Calculated properties

the zirconium diboride–gallium arsenide (001) interface was studied in r²SCAN with HSE06 band edges (remark: this method failed a lab check: a barrier's change between two contacts on one III–V crystal; this method failed a lab check: a barrier's change between two nitrides or other such compounds on Si or Ge), where its Schottky barrier height for electrons equals 0.282 eV and its Schottky barrier height for holes equals 0.943 eV. Within r²SCAN+rVV10, P63/m Nb3S4(10-10) on Im-3m Fe(110) is found to have a work of separation of 2.20 J m⁻², a minimum interfacial distance of 2.21 Å and a CPD of -0.00163 eV. tetragonal InGaAs2(112) [zincblende (110)] with a cubic magnesium aluminate (110) overlayer was studied in r²SCAN+rVV10 with HSE06 band edges, where its ΔE_v (MgAl2O4 relative to InGaAs2) equals -3.87 eV and its ΔE_c (MgAl2O4 relative to InGaAs2) equals 2.84 eV. Within r²SCAN+rVV10, Fd-3m Si(110) on F-43m GaAs(110) is found to have a work of separation of 2.40 J m⁻², a minimum interfacial distance of 2.39 Å and an interface dipole of 0.273 eV. Within r²SCAN+rVV10, hexagonal La10Si8O3(10-10)/trigonal tantalum hemicarbide (01-11) is found to have a work of separation of 2.49 J m⁻², a minimum interfacial distance of 2.21 Å and a CPD of -1.56 eV. Within r²SCAN+rVV10, rhombohedral bismuth selenide (0001)/monoclinic zirconium trisulfide (001) is found to have a work of separation of 0.290 J m⁻², a minimum interfacial distance of 3.59 Å and an interface dipole of 0.0442 eV. Within r²SCAN+rVV10, HfSe2 on MgPSe3 is found to have an interlayer binding energy of 12.8 meV Å⁻², a d_int of 3.55 Å and an interface dipole of 0.0846 eV. Within r²SCAN+rVV10, bcc sodium(100)/bcc tantalum(100) is found to have a work of separation of 1.06 J m⁻², a minimum interfacial distance of 3.34 Å and a CPD of -1.23 eV. Within r²SCAN with HSE06's edges, alpha-diplatinum silicide is found to have an n-type Schottky barrier height on GaN(10−10) (r2SCAN with HSE06 band edges) of 1.65 eV and a hole injection barrier E_F − E_VBM at the junction with GaN(10−10) (r2SCAN, HSE06-corrected band edges) of 1.55 eV. orthorhombic tantalum(V) nitride (110) with an orthorhombic lanthanum indate (110) overlayer was studied in r²SCAN+rVV10 with HSE06 band edges, where its ΔE_v (LaInO3 relative to Ta3N5) equals -1.38 eV and its ΔE_c (LaInO3 relative to Ta3N5) equals 0.736 eV. Li(110) on HfC(110) (rock salt structure) was studied in r²SCAN+rVV10, where its metal–substrate distance equals 2.01 Å. Fm-3m Pt(100) on Fm-3m MnO(100) was studied in r²SCAN+rVV10, where its minimum interfacial distance equals 2.54 Å and its interface dipole equals 2.59 eV. Within r²SCAN+rVV10 with HSE06 band edges, hexagonal barium nickelate (10-10) with a fcc palladium(111) overlayer (remark: this method failed a lab check: a barrier's change between two metals on one substrate) is found to have a Schottky barrier height for electrons of 0.825 eV and a Schottky barrier height for holes of 2.37 eV. Pm-3n Nb3Sn(100) on P43212 ZnP2(001) was studied in r²SCAN+rVV10 with HSE06 band edges (remark: this method failed a lab check: a barrier's change between two metals on one substrate), where its Schottky barrier height for electrons equals 1.01 eV and its Schottky barrier height for holes equals 1.11 eV. titanium disilicide (010) [Cmcm]/bcc tungsten(100) was studied in r²SCAN+rVV10, where its work of separation equals 5.17 J m⁻², its minimum interfacial distance equals 2.45 Å and its CPD equals 0.953 eV. orthorhombic CsS(011)/α-CdP2(110) was studied in r²SCAN+rVV10, where its work of separation equals 0.553 J m⁻², its minimum interfacial distance equals 2.63 Å and its interface dipole equals -2.25 eV. Within HSE06+SOC, the Ga0.8125In0.1875As/Al0.8125Ga0.1875As0.8125P0.1875 heterojunction, coherently strained to (001)-oriented GaAs is found to have a ΔE_c (Al0.8125Ga0.1875As0.8125P0.1875 relative to Ga0.8125In0.1875As) of 0.298 eV, a ΔE_v (Ga0.8125In0.1875As relative to Al0.8125Ga0.1875As0.8125P0.1875) of 0.614 eV, a calculated energy gap of Ga0.8125In0.1875As of 1.03 eV and a calculated energy gap of Al0.8125Ga0.1875As0.8125P0.1875 of 1.95 eV. Within r²SCAN+rVV10, Im-3m Ta(110) on Cmcm DyCl3(010) is found to have a minimum interfacial distance of 2.53 Å and an interface dipole of 1.10 eV. Within r²SCAN+rVV10, Cmcm YGe(111) on P-3m1 Sb2Te(0001) is found to have a work of separation of 0.757 J m⁻², a minimum interfacial distance of 2.77 Å and a CPD of -0.594 eV. Within r²SCAN+rVV10 with HSE06 band edges, a bilayer with gallium selenide on top of MoSi2N4 (remark: this method failed a lab check: barrier for holes) is found to have a ΔE_v (MoSi2N4 relative to GaSe) of 0.334 eV. Within r²SCAN+rVV10 with HSE06 band edges, tetragonal tin dioxide (100) with an orthorhombic SrSi6N8(100) overlayer is found to have a ΔE_v (SrSi6N8 relative to SnO2) of 1.61 eV and a ΔE_c (SrSi6N8 relative to SnO2) of 3.20 eV. rhombohedral SmSI(0001)/tetragonal neodymium oxybromide (001) was studied in r²SCAN+rVV10, where its work of separation equals 0.194 J m⁻², its minimum interfacial distance equals 3.87 Å and its interface dipole equals -0.131 eV. orthorhombic tantalum(V) nitride (001)/cubic LuNiSb(110) was studied in r²SCAN+rVV10, where its work of separation equals 1.92 J m⁻², its minimum interfacial distance equals 1.90 Å and its interface dipole equals -0.327 eV. α-SnWO4(010) with a fcc aluminum(111) overlayer was studied in r²SCAN+rVV10 with HSE06 band edges (remark: this method failed a lab check: a barrier's change between two metals on one substrate), where its Schottky barrier height for electrons equals 0.229 eV and its Schottky barrier height for holes equals 1.55 eV.